DFT results

Task: estimate the r2SCAN+U result for Fe₂TiO₅ (No. 15).
Answer: density of states effective mass for electrons 5.5 mₑ, effective conduction band density of states (300 K) 3.2e+20 cm^-3, energy of the next same-spin conduction band above the lowest conduction band 0.01 eV, hole effective mass 2.4 mₑ, hole DOS effective mass 3.2 mₑ and Nv at room temperature 1.4e+20 cm^-3

Q: What does DFT (r2SCAN) give for ScCo₂NiC (No. 123)?
A: The plasma frequency is 3.16 eV, the r.m.s. Fermi speed is 3.65 ×10⁵ m/s, the ρ·λ is 20.0 ×10⁻¹⁶ Ω m², the ωp,min is 3.00 eV, the ħω_p (max) is 3.23 eV and the ρλ along the most favorable axis is 17.9 ×10⁻¹⁶ Ω m².

Q: What does DFT (r2SCAN) give for Fe₂TiGa (No. 225)?
A: The site-projected magnetic moment of Fe is 2.56 μ_B and the site-projected magnetic moment of Ti is -0.93 μ_B.

Task: estimate the DFT (r2SCAN) result for Hf3Ti2Pt3 (P63/mcm).
Answer: average Bader charge of Hf 1.51 e, average Bader charge of Ti 1.31 e and average Bader charge of Pt -2.38 e

Task: estimate the DFT (r2SCAN) result for Au5GaSn4 (P1).
Answer: N_5d(EF) of Au in states/(eV·Au atom) 0.089, N_4s(EF) of Ga in states/(eV·Ga atom) 0.086, N_4p(EF) of Ga in states/(eV·Ga atom) 0.39, N_5s(EF) of Sn in states/(eV·Sn atom) 0.080 and N_5p(EF) of Sn in states/(eV·Sn atom) 0.47

Task: estimate the DFT (r2SCAN) result for Cu₂MoO₅ (No. 12).
Answer: ΔE to next VB (same spin) 0.03 eV

Q: What does DFT (r2SCAN) give for La₄CoCd (No. 216)?
A: The Cd 4d PDOS per atom integrated over occupied states is 9.9 and the mean energy of the filled cadmium 4d states measured from the Fermi level is -8.79 eV.

Q: What does DFT (r2SCAN) give for Sc₂Se₃ (No. 71)?
A: The scandium electric field gradient (Vzz) is 1.02 ×10²¹ V/m², the EFG asymmetry parameter η at the Sc site is 0.01, the Sc NQCC (absolute value) is 5.41 MHz and the highest-frequency Sc NQR line is 1.16 MHz.

Task: estimate the DFT (r2SCAN) result for K₂LiCdF₆ (No. 225).
Answer: plasma frequency 1.07 eV, r.m.s. Fermi speed 1.18 ×10⁵ m/s, ρ·λ 55.6 ×10⁻¹⁶ Ω m² and transport spin polarisation -100 %

Task: estimate the r2SCAN+rVV10 result for PuSnCl₅ (No. 11).
Answer: enthalpy of formation -1.9 eV/atom

Q: What does r2SCAN+rVV10 give for GeTaTe₆ (No. 12)?
A: The Ta NQCC (absolute value) is 1134 MHz and the highest-frequency Ta NQR line is 237 MHz.

Q: What does r2SCAN+rVV10 give for RbAgCrTe₃ (No. 11)?
A: The saturation magnetic polarisation Js is 0.18 T and the spin polarization at the Fermi level is 34 %.